Computed values

| crystal | case | theory | remark | result |
|---|---|---|---|---|
| surface reaction Al(CH3)2I_ads → Al(CH3)I_ads + CH3_ads over Cu(111) | - | RPBE//rev-vdW-DF2 | - | energy barrier for the surface reaction from the adsorbed initial state 0.78 eV; energy of the activated complex relative to the reactant in the gas phase 0.30 eV |
| SiClI3* → SiClI2* + I* on the Si-terminated (10-11) surface of hexagonal MoSi2 | - | optB88-vdW//rev-vdW-DF2 | the same calculation in rev-vdW-DF2 missed its lab check; the saddle has no imaginary mode on a rigid slab | energy barrier for the surface reaction from the adsorbed initial state 0.29 eV; energy of the activated complex relative to the reactant in the gas phase -0.56 eV |
| reaction cyclo[C(CH3)(O)CHCHCHCH]* → (MeCp)* + O* on Rh(111) | - | optB88-vdW//rev-vdW-DF2 | the same calculation in rev-vdW-DF2 missed its lab check | energy barrier for the surface reaction from the adsorbed initial state 0.44 eV |
| dissociation of adsorbed SiH3Cl into adsorbed SiH3 and an adsorbed Cl atom on Ni-terminated δ-Ni2Si(100) (axes b < a < c) | - | r2SCAN+rVV10//rev-vdW-DF2 | the same calculation in rev-vdW-DF2 missed its lab check; the barrier may be too low, as DFT didn't follow the whole path; it probably has a faster way to split | energy barrier for the surface reaction from the adsorbed initial state 0.62 eV; energy of the activated complex relative to the reactant in the gas phase -1.50 eV |
| CH3CHCHC* → CH3CCHC* + H* on Ni(111) | - | r2SCAN+rVV10//rev-vdW-DF2 | the same calculation in rev-vdW-DF2 missed its lab check | energy barrier for the surface reaction from the adsorbed initial state 0.47 eV |
| reaction cyclo[CH2CH2CH2CH2CH2]* → cyclo[CH2CH2CH2CH2CH]* + H* on Al-terminated Al3Ti(110) | - | r2SCAN+rVV10//rev-vdW-DF2 | the same calculation in rev-vdW-DF2 missed its lab check | energy barrier for the surface reaction from the adsorbed initial state 1.53 eV; energy of the activated complex relative to the reactant in the gas phase 1.16 eV |
| the reaction CH3N* → CH3* + N* on Si-terminated HfSi(210) (axes b < c < a) | - | r2SCAN+rVV10//rev-vdW-DF2 | the same calculation in rev-vdW-DF2 missed its lab check | energy barrier for the surface reaction from the adsorbed initial state 1.79 eV |
| reaction Al(hfac)(CH3)2* → Al(CH3)2* + hfac* on Ru(0001) | hfac: hexafluoroacetylacetonate | r2SCAN+rVV10//rev-vdW-DF2 | the same calculation in rev-vdW-DF2 missed its lab check; only an estimate, as no saddle converged; further bonds break past the saddle | energy barrier for the surface reaction from the adsorbed initial state 0.98 eV; energy of the activated complex relative to the reactant in the gas phase -2.53 eV |
| reaction cyclo[CH(SiH2)CHCHCHCH]* → cyclo[CH(SiH)CHCHCHCH]* + H* on Si-terminated TiSi(210) (axes b < c < a) | - | optB88-vdW//rev-vdW-DF2 | the same calculation in rev-vdW-DF2 missed its lab check | energy barrier for the surface reaction from the adsorbed initial state 0.37 eV |
| reaction star-C4* → CCC* + C* on Si-terminated MnP-type RhSi(011) (axes b < a < c) | star-C4: three bare carbon atoms around a fourth | optB88-vdW//rev-vdW-DF2 | the same calculation in rev-vdW-DF2 missed its lab check | energy barrier for the surface reaction from the adsorbed initial state 0.92 eV |
| MoO2Cl2* → MoOCl2* + O* on the Si-terminated Mo3Si(110) surface | - | RPBE//rev-vdW-DF2 | it probably has a faster way to split | energy barrier for the surface reaction from the adsorbed initial state 0.55 eV; energy of the activated complex relative to the reactant in the gas phase -0.42 eV |
| MoOCl4* dissociation to MoCl4* + O* on Cl/Mo(110) with 5.3 Cl atoms/nm² | 1.12 nm² surface supercell | RPBE//rev-vdW-DF2 | the layer rearranges into a higher form than its reference, and a lower one may exist; it may split as it lands; the saddle has no imaginary mode on a rigid slab; the barrier may be too low, as DFT didn't follow the whole path | energy barrier for the surface reaction from the adsorbed initial state 0.51 eV; Ea of the reverse step, with the products adsorbed apart as the reference 1.18 eV |